Computed values

HfSeTe (space group P3m1, No. 156), at 3 GPa / DFT-LDA / average DOS within approximately ±0.2 eV of the Fermi level 0.238 states/eV per atom / average Fermi velocity 4.025 10⁵ m/s
Cd₂PbS₂Te (space group P3m1, No. 156) / r2SCAN meta-GGA / ρ_calc 5.410 g/cm3 / avg. NN distance rNN 2.650 Å / cell length a 4.403 Å / c 11.40 Å / average distance from the Pb site to its 4 nearest neighbors 2.932 Å